DFT results

The reaction Ru(tmm)(CO)3 → C7H5O3Ru* + H* (by C-H scission; Ru(tmm)(CO)3 = tricarbonyl(trimethylenemethane)ruthenium) at a full inhibitor layer of pyridine (bound by pyridine → pyridine*; 2.5 per nm²) on clean ruthenium (0001) surface (1.57 nm² supercell) was studied in rev-vdW-DF2//r2SCAN+rVV10 (remark: not checked against measurements; the inhibitors move aside, over an unknown barrier), where its adsorbed-product state energy with respect to the isolated reactants equals -0.06 eV.
the aqueous B(OH)2-OSi(OH)3 + H2O reaction (B-O cleavage, borosilicate glass cluster model) (+3 explicit H2O, pure H2O, associative, not the lowest path found) was studied in r2SCAN-D4/SMD//B3LYP-D4 (remark: this method missed its lab check), where its Gibbs free energy barrier at 25 °C (largest rise from the reactants or any preceding minimum) equals 48.1 kJ mol⁻¹.
Within ωB97M-V//ωB97X-D3(BJ), the gas-phase dissociative ionization e⁻ + CoClBr2 → CoBr2⁺ + Cl + 2 e⁻ (remark: not checked against measurements; a ground state's spin is unsure) is found to have a thermochemical threshold at 0 K of 12.10 eV.
the dissociative attachment process e + TaO2Br → O + TaOBr⁻ in the gas phase was studied in ωB97M-V//ωB97X-D3(BJ) (remark: not checked against measurements), where its thermochemical threshold at 0 K equals 4.95 eV.
Within harmonic transition-state theory on rev-vdW-DF2, CH2C(a) → CH2(a) + C(a), Mo3Si(110), Si termination (remark: this method missed its lab check on barriers) is found to have a log10 of the rate constant of the forward reaction in s⁻¹ at 200 °C of -4.7, a log10 of the rate constant of the forward reaction in s⁻¹ at 300 °C of -1.6, a log10 of the rate constant of the forward reaction in s⁻¹ at 400 °C of 0.6 and a log10 of the site-normalized backward rate constant in s⁻¹ at unit coverages, 300 °C of 7.6.
An In atom (with a share of the trapped electrons; neighbours O at 2.08, 2.09, 2.14 and 2.14 Å; H at 1.98 Å; nearest metal Zn at 3.11 Å; 1.98 Å from the defect) at an O vacancy holding one H (charge -1; as H on metal; the missing O was bonded to 3 In and 1 Zn; nearest metals In at 1.7 Å, In at 2.1 Å, In at 2.5 Å, In at 2.7 Å and Zn at 3.7 Å) in amorphous multicomponent oxide with In, Ga and Zn cations in a mole ratio of 3:1:2 was studied in DFT (r2SCAN) (remark: a learned potential made the glass; it may ionize in a larger cell; metals trap two of the electrons, and in HSE06 such forms are almost never as stable as charge +1), where its number of s electrons gained within the atom's sphere on introducing the defect equals 0.06.
Within r2SCAN+rVV10, one Nb atom on free-standing monolayer 1H-WS2 with two S vacancies, one in each face and as close as they can be (at the transition state for passing through) is found to have a sheet distortion energy (E_dist) of 5.88 eV.
an O vacancy in amorphous In-Ga-Zn oxide (In:Ga:Zn = 5:1:3) (168-atom sample no. 6) was studied in DD-PBE0 + transition-state theory with r2SCAN prefactors (remark: a learned potential made the glass; not checked against measurements), where its common logarithm of the defect's diffusion coefficient in cm² s⁻¹, charge state +2, 100 °C equals -17.6, its common logarithm of the defect's diffusion coefficient in cm² s⁻¹, charge state +2, 200 °C equals -13.8, its common logarithm of the defect's diffusion coefficient in cm² s⁻¹, charge state +2, 300 °C equals -11.4 and its common logarithm of the defect's diffusion coefficient in cm² s⁻¹, charge state +2, 400 °C equals -9.7.
antipolar orthorhombic (Pbca) Hf0.5Zr0.5O2 with Al on 6.25% of the cation sites and Ta on 6.25% of the cation sites (stress-free, one quasi-random Hf14Zr14Al2Ta2O64 cell) was studied in r2SCAN+rVV10, where its cell volume divided by the number of cation sites equals 32.66 Å3.
Within r2SCAN-D4//ωB97X-D3(BJ), the gas-phase reaction Si(CH3)3(NHSi(CH3)3) + SiF(OH)(OSiH3)2 → Si(CH3)3(OSiF(OSiH3)2) + Si(CH3)3(NH2) (second reactant: a molecular model of a silanol beside a fluoride; surface modeled: silica) (remark: not checked against measurements) is found to have an enthalpy of the singlet transition state relative to the separated reactants at 298 K of 47.4 kJ mol⁻¹.
The etch step (*Ge)2(*SiH)GeH + H2O2(g) → (*Ge)(*SiH)GeH(OH) + *Ge(OH) (H2O2 breaking the Ge-Ge back bond) on Si0.5Ge0.5(100)-(2×1) with one H per dimer atom (1.22 nm² surface cell) was studied in HSE06-D3(BJ)//r2SCAN+rVV10 (remark: not checked against measurements; one random arrangement of the alloy), where its E_ads before reaction (negative = bound) equals -0.27 eV and its energy of reaction at the most stable site found, referenced to the separated reactants equals -2.71 eV.
A surface O atom (bonded to Si, and to Hf of the adsorbate; 0.4 Å below the adsorbate-free surface's top heavy atom) beside the adsorbed product of the step O-Hf(C5H5)(NMe2)2* + H2 → O-HfH(C5H5)(NMe2)* + HNMe2 (earlier: HfCp(NMe2)3 binds at O-H and loses NMe2 as HNMe2) on (101)-oriented α-cristobalite SiO2 with a single-silanol surface concentration of 4.9 × 10¹⁴ cm⁻² (at a coverage of 0.61/nm²) was studied in HSE06 ΔSCF on r2SCAN+rVV10 geometries (remark: its lab check passed, but had no case like this; the product may have lower forms), where its O 1s binding energy (referenced to the vacuum level of the adsorbate-free surface, calibrated to one measured line) equals 536.73 eV and its O 1s core-level shift with respect to the substrate line equals -1.22 eV.